Computed values

W3Ru3P2 [Pm] by DFT-r2SCAN (remark: doubtful: it includes the strain energy of another functional's geometry) -> enthalpy of formation -0.03 eV atom⁻¹